Simulation summary

r2SCAN+rVV10 predicts that HfSn$_{3}$S$_{7}$Se (No. 156) has a volume per atom of 23 Å³/atom.